DFT results

crystal & symmetry & theory & remark & magnetization M [μB/atom] \\
\hline
ZrTa3C4 & R-3m & r²SCAN & - & 0.00 \\
Ba3In2P4 & C2/c & r²SCAN+rVV10 & - & 0.00 \\
BiAl2S4 & P4/nnc & r²SCAN & - & 0.00 \\
Y3ScO6 & Ia-3 & HSE06 & - & 0.00 \\
AcNi2Sn2 & Fddd & r²SCAN & - & 0.00 \\
Y3BiSe2 & P-3m1 & r²SCAN & - & 0.00 \\
Ag3CdI3 & C2/m & r²SCAN+rVV10 & - & 0.00 \\
Y2Cu2Se & R-3m & r²SCAN+D4 & - & 0.00 \\
LiCd2InSe4 & Pmn21 & r²SCAN & - & 0.00 \\
Ba3GaN3 & P63/m & HSE06 & - & 0.00 \\
9R-BaSiO3 & - & r²SCAN & - & 0.00 \\
Ta2Se3 & P21/m & r²SCAN+rVV10 & - & 0.00 \\
YNb3O9 & Pmc21 & r²SCAN & - & 0.00 \\
Zr2NTe & R3m & r²SCAN & - & 0.00 \\
Ti5VFe4 & P4/mmm & r²SCAN & - & 0.00 \\
La2MgGeO6 & P21/c & HSE06 & - & 0.00 \\
Ti3Ni4P4 & Immm & r²SCAN & - & 0.00 \\
Mg2Ga2Se5 & P-3m1 & r²SCAN+rVV10 & - & 0.00 \\
Y2SbSe & R-3m & r²SCAN & - & 0.00 \\
ordered In0.5Ga0.5Bi & I-42d & PBEsol & - & 0.00 \\
SiSe & Cmc21 & r²SCAN+rVV10 & - & 0.00 \\
Sr2Bi2O2S3 & C2/m & r²SCAN+rVV10 & - & 0.00 \\
Sr2ZnS3 & Pnma & PBEsol & - & 0.00 \\
Ac4P3S & Cmmm & r²SCAN+rVV10 & - & 0.00 \\
Ca3IrO6 & P21/c & r²SCAN & - & 0.00 \\
Zr3Al3C5 & P63/mmc & r²SCAN & - & 0.00 \\
NiHfBr6 & R3 & r²SCAN+U & the magnetic order is undecided & 0.25 \\
Dion–Jacobson layered perovskite CsBa2Ta3O10 & - & r²SCANh & - & 0.00 \\
Rb6AlSb3 & P21/m & r²SCAN+rVV10 & - & 0.00 \\
titanite-type CaGe2O5 & C2/c & r²SCANh & - & 0.00 \\
Bi3TeSe6 & P21/m & r²SCAN+rVV10 & - & 0.00 \\
ZnAl2SnP4 & I-42m & r²SCAN & - & 0.00 \\